* monoclinic La4S2TeSeH4 (C2/m, #12), +2.4% (001) biaxial strain: r2SCAN+D3(BJ)-ATM energy relative to the unstrained structure 11.14 meV/atom, average in-plane stress (σ_xx + σ_yy)/2 (tensile > 0) 3.634 GPa